Computed values

Task: estimate the HSE06 hybrid DFT result for Li11CuMo6O24 (space group P1, No. 1).
Answer: atomic volume 13.7 A^3/atom

Task: estimate the r2SCAN+rVV10 result for MgCdSiS4 (space group I-4, No. 82).
Answer: density 3.13 g/cm³, energy relative to competing phases 58 meV/atom and cohesive energy 3.90 eV per atom

Task: estimate the r2SCAN meta-GGA result for the (021) surface of VRu3Ir2 (space group Cmcm).
Answer: γ_surf 3.13 J m-2

Q: What does r2SCAN meta-GGA give for K2PdSnSe4 (space group I4/mcm, No. 140)?
A: The ΔEf is -0.90 eV per atom.

Q: What does r2SCAN+rVV10 give for magnesium dodecaboride (space group Fm-3m, No. 225)?
A: The ΔEf is -0.01 eV per atom.
Experiment gives MgB12 (phase not stated) a formation enthalpy of -221.8 kJ/mol (298 K).

Task: estimate the r2SCAN meta-GGA result for ordered CsBa0.5Sr0.5I3 (space group P21/c, No. 14).
Answer: density 3.93 g/cm³, energy relative to competing phases 22 meV/atom and cohesive energy 3.20 eV per atom

Q: What does derived from HSE06, and from the study of self-trapping (r2SCAN+rVV10, with the carrier's self-interaction removed) give for Cu(N2)(AsF6) (space group P212121, No. 19)?
A: The calculated band gap minus the self-trapped hole level depth is 1.73 eV.

Task: estimate the r2SCAN meta-GGA result for Sr5Nb2O10 (space group C2221, No. 20).
Answer: density 4.95 g/cm³, energy relative to competing phases 46 meV/atom and cohesive energy 6.07 eV per atom